Chevrel-phase Mo₃Te₄, +1% uniaxial strain along [0001]
functional: HSE06 hybrid DFT
energy relative to the unstrained cell: 0.157 meV/atom
uniaxial stress, positive in tension: 0.241 GPa

α-TiCr₂, +2.4% uniaxial strain along [111], other dimensions held
functional: PET-OMAD-S (machine-learned potential)
energy relative to the unstrained cell: 5.794 meV/atom
uniaxial stress, positive in tension: 5.915 GPa